Calculated properties

| formula | space group | case | theory | remark | result |
|---|---|---|---|---|---|
| Ta(NH<sub>3</sub>)/ε-TaN(10-11) (N-terminated surface) | - | - | r2SCAN+rVV10//rev-vdW-DF2 | the same calculation in rev-vdW-DF2 missed its lab check | formation energy with respect to solid Ta and gas-phase NH<sub>3</sub> -0.05 eV |
| aqueous conversion of [BiCl(H2O)7]²⁺ (dodecahedral, singlet) to [BiCl(H2O)5]²⁺ (pentagonal pyramidal, singlet) | - | balanced by liquid water | ωB97M-V/SMD//B3LYP-D4 with no outer waters | not checked against measurements | standard free energy change ΔG° at 25 °C 9.3 kJ/mol |
| polar o-Hf<sub>0.5</sub>Zr<sub>0.5</sub>O<sub>2</sub> with 6.25% of the cations replaced by Y and 1.56% of the O sites left vacant as compensation | - | (001) film at +1% biaxial strain, one quasi-random Hf15Zr15Y2O63 cell, single domain, axis 1 the long one and 3 along the polarization as counted from fluorite | r2SCAN+rVV10 | - | clamped-ion e33 0.57 C/m²; ionic contribution to the piezoelectric coefficient e33 -2.26 C/m²; clamped-ion C33 420 GPa |
| MoP | P-6m2 | free-standing (0001) nanofilm (thickness 0.48 nm), 3 atomic layers, both faces P-terminated, 300 K, current along [1-100] | PBEsol + non-self-consistent spin-orbit coupling on rescaled r2SCAN geometries | not checked against measurements; a lower magnetic state may have been missed | ballistic-limit G/W 6.91 G₀/nm; specific ballistic conductance G<sub>b</sub>/A 1.13 ×10¹⁵ S/m²; ballistic conductance per area normalized to the bulk value 1.83; fraction of bulk conductivity at the same constant scattering time 0.993 |
| Cl⁻ production by DEA to gas-phase IrCl(OH) with Ir(OH) as the neutral fragment | - | - | PBE0-D3(BJ)//ωB97X-D3(BJ) | not checked against measurements | 0 K thermochemical threshold energy 0.55 eV |
| rutile TiO<sub>2</sub> | - | substitutional Fe on the Ti site (FeTi), charge +1, spin 3/2, about C2v symmetry, nucleus: Ti with 6 O at 1.92 to 2.02 Å, 2.94 Å from the atom with the most spin, mean of 2 alike | PBEsol on HSE06 geometries | not checked against measurements; this charge is never the stable one; the ground state is unsure | quadrupole coupling constant eQV_zz/h for titanium-47 -16.6 MHz |
| bare TiN(100) | - | ordered monolayer of the phosphonic acid C11H25O3P (R-PO(OH)2 → RPO3H* + ½ H2, R = undecyl), 4.48 molecules per nm², 2 per cell | BEEF-vdW on rev-vdW-DF2 geometries | not checked against measurements | SAM formation energy per molecule vs the unfunctionalized surface and gas-phase precursor (negative if exothermic) -3.30 eV; substrate workfunction (WF) before SAM deposition 3.14 eV |
| tetragonal (P42/nmc) ZrO<sub>2</sub> co-doped with 12.5 at.% Y and 6.25 at.% W (cation basis) | - | stress-free, one quasi-random Zr26Y4W2O64 cell | DFT (LDA) | not checked against measurements | shortest lattice parameter of the pseudocubic cell 5.057 Å; intermediate pseudo-cubic cell parameter 5.083 Å; longest pseudocubic lattice constant 5.132 Å |
| C | Fd-3m | coherent twin interface on the (111) plane, under 3% compressive strain along the plane's normal, counting the work against that constant stress | DFT-r2SCAN | not checked against measurements | fault energy per unit area 248 mJ/m² |
| Mg | Im-3m | r2SCAN structure | HSE06 + Boltzmann transport with a constant relaxation time | the same calculation in r2SCAN missed its lab check on Hall coefficients for a constant mean free path; the lattice has imaginary phonons at 295 K in one or more functionals | ordinary R<sub>H</sub> at 295 K (low-field limit, negative if electron-like) -0.451 ×10⁻¹⁰ m³/C |
| bare W(110) | - | C atom (in CH3; bonded to 3 H, and to 3 W of the surface; one of 2 alike) of reacted GaMe3 (split into CH3Ga (on W) and 2 × CH3 (on W)), coverage 0.88 per nm² | r2SCAN ΔSCF on r2SCAN+rVV10 geometries | its lab check passed, but had no case like this; other products may be lower | C 1s core-level binding energy (CLBE, Fermi-level reference, aligned to one measured peak) 284.37 eV |
| bare, unpassivated (110) NiAl | - | C atom (bonded to 3 H and N) of intact adsorbed HNEtMe, coverage 1.08 per nm² | r2SCAN on r2SCAN+rVV10 geometries | - | ground-state q<sub>Bader</sub>(C) 0.31 e |
| a-InGaZnO<sub>4</sub> model prepared by cooling at 270 K/ps | - | O atom (bonded to 1 In, 1 Ga and 1 Zn; 3.66 Å from the defect) at interstitial H (charge +1; as a hydroxyl; nearest metals Zn at 2.3 Å, In at 2.6 Å, Ga at 2.6 Å, Zn at 2.7 Å and In at 3.0 Å) | DFT-r2SCAN | not checked against measurements; a learned potential made the glass; without the cell's charged background, about 0.2 eV higher per unit of positive charge; with the core hole its sign may differ | O 1s BE shift (initial state only) vs. mean O BE of the defect-free film -0.52 eV; initial-state oxygen 1s core-electron binding energy minus that of the same atom without the defect 0.00 eV |
| lone Rh atom on a substrate-free pristine GaS single layer | - | - | r2SCAN+rVV10 | this method missed its lab check | E<sub>bind</sub> at the most favourable binding site, free-atom reference, positive when bound 4.75 eV; relative energy of the deepest site (zero: Rh atom in its bulk) 1.04 eV |
| AlN(10-10) with NH<sub>2</sub> on every surface Al and H on every surface N, one per atom | - | reaction N-H* + AlMe2(OiPr) → N-AlMe(OiPr)* + CH4 (first ligand exchange), 0.93 nm² cell | ωB97M-V//r2SCAN+rVV10 | r2SCAN+rVV10 missed its lab check on barriers; a higher saddle may lie on the way; other bonds change too | surface reaction barrier from the adsorbed reactant, E<sub>act</sub> 1.37 eV; E<sub>TS</sub> − E(separated reactants) -0.41 eV; reverse activation energy from the adsorbed products 2.28 eV |
| SiBr<sub>4</sub> + SiH<sub>2</sub> → SiH<sub>2</sub>BrSiBr<sub>3</sub> (insertion, gas phase) | - | - | CCSD(T)//ωB97X-D3(BJ) | - | enthalpy change of the reaction at 298 K -235.6 kJ/mol |
| perovskite SrTiO<sub>3</sub>:La,Al (1 La_Sr + 1 Al_Ti per 4 f.u.) | - | lowest arrangement found, (111) film clamped to the lattice of SrRuO3, space group P1, pseudocubic axes a ≤ b ≤ c, single domain at 0 K and fixed strain | DFT-PBEsol | the same calculation in r2SCAN+rVV10 missed its lab check; functionals disagree on how polar it is; for one orientation of the dopants; seems to include a switch that may be irreversible; the cell is polar, so this may be a frozen ferroelectric's response; omits the quantum motion that keeps real SrTiO3 non-polar | large-signal out-of-plane permittivity over ±1 MV/cm 136; P<sub>ind</sub> normal to the film (E = 1 MV/cm, stiffer sense) 8.03 μC/cm2; stored energy density U (E = 1 MV/cm, out of plane, stiffer polarity) 3.76 J/cm³ |
| P21/c monoclinic phase of HfO<sub>2</sub> with Al dopants at 12.5% of cation sites and charge-neutralizing O vacancies at 3.12% of sites | - | clamped to the polar phase's (111) plane at 0% biaxial strain, in its own lowest orientation, one quasi-random Hf28Al4O62 cell | DFT-r2SCAN | not checked against measurements | shortest lattice parameter of the pseudocubic cell 5.050 Å; intermediate pseudo-cubic cell parameter 5.126 Å; longest pseudocubic lattice constant 5.382 Å |
| gaseous GaMe2(OSiMe3) | - | name: dimethyl(trimethylsiloxo)gallium | ωB97X-D3(BJ) | - | Ga–C interatomic distance (central atom to ligand) 1.955 Å; gallium–oxygen distance 1.794 Å; C–Ga–C angle 130 deg; C-Ga-O bond angle (min.) 113 deg; largest C–Ga–O bond angle 117 deg |
| polar orthorhombic (Pca21) ZrO2 with Al on 12.5% of the cation sites and Ta on 12.5% of the cation sites | - | stress-free, one quasi-random Zr24Al4Ta4O64 cell | r2SCAN+rVV10 | - | mean static k value at fixed strain 26.6; κ along the long axis a (static, fixed strain) 19.6; ε<sub>22</sub>(0), electronic plus ionic, at fixed strain 29.2; clamped static relative permittivity along the polar axis c 31.0 |
| dissociation of adsorbed CH<sub>3</sub>NC(CH<sub>3</sub>)O into adsorbed CH<sub>3</sub>C(O)NCH<sub>2</sub> and H on Ir(111) | - | - | optB88-vdW//rev-vdW-DF2 | not checked against measurements | reaction energy for separately adsorbed reactants and products 0.02 eV |
| neutral Be atom interacting with a neutral K atom in vacuum | - | lowest electronic state found, the interaction energy over the bare nuclei's repulsion | scalar-relativistic r2SCAN | not checked against measurements | φ(r = 1.3 Å) 0.0120; φ(r = 1.4 Å) 0.00960; φ(r = 1.5 Å) 0.00796; φ(r = 1.6 Å) 0.00682; φ(r = 1.8 Å) 0.00505; φ(r = 2 Å) 0.00345 |
| Ga<sub>2</sub>O<sub>3</sub> in the amorphous state | - | mean spectrum of 32 random O atoms, defect-free, 1 eV broadening, energy scale calibrated to ZnO's measured peak | r2SCAN with half a core hole | not checked against measurements; a learned potential made the glass | O K-edge XANES peak height (absolute cross section, peak 1 of 2) 1.00 Mb; O K-edge XAS peak cross-section (peak 2 of 2) 0.98 Mb |
| gas-phase reaction Ti(OtBu)4 + NH3 → Ti(NH2)(OtBu)3 + tBuOH | - | - | transition-state theory on ωB97M-V//PBE0-D3(BJ) | not checked against measurements; the saddle lies below the separated products; the barrier from the reactants' complex may be much higher | common logarithm of the pseudo-unimolecular rate constant in s⁻¹ at 200 °C with the co-reactant at 100 Pa -6.3; common logarithm of the pseudo-unimolecular rate constant in s⁻¹ at 300 °C with the co-reactant at 100 Pa -4.9; common logarithm of the pseudo-unimolecular rate constant in s⁻¹ at 400 °C with the co-reactant at 100 Pa -3.9 |
| gaseous AlMe3(OH2)⁻ | - | doublet, anion of: aquatrimethylaluminium | ωB97X-D3(BJ) | more diffuse functions might bind the anion more | Al–C interatomic distance (central atom to ligand) 1.986 Å; aluminum–oxygen distance 1.953 Å; smallest ∠(C–Al–C) 114 deg; max. bond angle C-Al-C 115 deg; C-Al-O bond angle (min.) 102 deg; largest C–Al–O bond angle 106 deg |
| bare ruthenium(0001) | - | bis(acetylacetonato)dicarbonylruthenium adsorbed on a full inhibitor layer of (dimethylamino)trimethylsilane (bound by SiMe3(NMe2) → SiC5H14N* + ½ H2; 1.9 per nm²), less one molecule per cell,, 1.57 nm² cell | r2SCAN+rVV10 | not checked against measurements | molecular ΔE<sub>ads</sub> (negative for binding) -2.77 eV |
| clean (110) surface of molybdenum | - | N atom (bonded to 2 C and Si, and to Mo of the surface; one of 2 alike) of intact adsorbed SiMe2(NMe2)2, coverage 0.89 per nm² | r2SCAN ΔSCF on r2SCAN+rVV10 geometries | not checked against measurements; at best metastable, as a reacted form is lower | N 1s CLS (reference: N bonded to 2 C and Si in gaseous BDMADMS, adsorbate-free surface WF added) 0.89 eV; initial-state part of the N 1s shift (relative to N bonded to 2 C and Si in gaseous SiMe2(NMe2)2, after adding the adsorbate-free surface's work function) 3.26 eV; final-state (screening) part of the N 1s shift (relative to N bonded to 2 C and Si in gaseous SiMe2(NMe2)2, after adding the adsorbate-free surface's work function) -2.37 eV |
| hexagonal La2O3 | P-3m1 | Al on La's site, net spin 1 μB at charge +1 and 0 μB at charge 0 | HISS | the host itself traps this carrier about as well; this method missed its lab check | (0/+) CTL above the VBM 1.26 eV; (0/+) CTL below the CBM 4.63 eV |
| polycrystalline fluorite NiSi2 interconnect line with a 2 nm nonconducting liner | - | trench twice as deep as wide, 295 K, diffuse walls, grains as long as the conductor is wide | PBEsol + a Boltzmann-Landauer line model | not checked against measurements; some of the line model's inputs missed their lab checks; the grain boundaries' resistance may not be converged | line resistance per unit length at 10 nm trench width 7350 Ω/μm; line resistance per unit length at 15 nm trench width 1580 Ω/μm; line resistance per unit length at 20 nm trench width 606 Ω/μm; line resistance per unit length at 50 nm trench width 44.0 Ω/μm |
| freestanding ZrO<sub>2</sub> membrane with (-111) faces and 5 cation layers, derived from the monoclinic P21/c polymorph | - | with 2 × (O replaced by 2 F) on each face per 44 Å² cell | r2SCAN+rVV10 | not checked against measurements; the k-mesh can miss a band edge | depth of the bulk conduction band minimum below the higher of the two surface vacuum levels 4.89 eV; depth of the bulk conduction band minimum below vacuum on the lower-vacuum-level side 4.10 eV |
| gaseous Zn(tBu)2 | - | name: bis(tert-butyl)zinc | PBE0-D3(BJ)//ωB97X-D3(BJ) | - | vertical ionisation energy (VIE) 7.55 eV |
| clean TiO<sub>2</sub>-terminated (001) surface of tetragonal SrTiO<sub>3</sub> | - | etch step *Ti + *OH + HF(g) → *Ti-F + H2O(g) (HF turning OH into H2O, with its F going to Ti; once the site has reacted with 1 HF), 1.21 nm² cell | ωB97M-V//r2SCAN+rVV10 | not checked against measurements | energy of adsorption before the reaction step (negative if bound) -0.94 eV; reaction energy from the separated reactants to the separated products -0.51 eV; final-state energy before desorption, relative to the separated reactants -1.06 eV; desorption energy (E<sub>des</sub>) of the gas-phase product 0.54 eV |